Calculated properties

formula, space group, system, theory, remark, result
Mo-for-N substitution at one site 0.8 Å below the N-terminated epsilon-TaN(10-11) surface, -, Mo shifts off the site during geometry optimization, r²SCAN+rVV10 on rescaled rev-vdW-DF2 geometries, "the same calculation in rev-vdW-DF2 missed its lab check on pure metals; reference state: metastable, as a structure with a displaced host atom lies over 1 eV lower", segregation energy E_seg with respect to the same type of site at a depth of 4.8 Å (negative if this site is favoured) -6.40 eV
BP, F-43m, "interstitial Li at the coherent twin boundary on (111), a rotation twin, charge +1", HSE06 on r²SCAN geometries (VASP), not checked against measurements; uncertain by about 0.005 eV from the potential step across the fault, "minimum segregation energy over sites in the planar fault, for the side of the polar fault on which the defect has the lower energy, negative if bound to the fault 0.014 eV"
cubic Ag, "Fm-3m, #225", substitutional Nb on the Ag site at the (111) intrinsic stacking fault, r²SCAN, not checked against measurements, "E_seg at the site nearest the fault plane, negative for binding 0.046 eV; ΔE_seg (most favorable site near the fault, negative = segregation favored) 0.005 eV"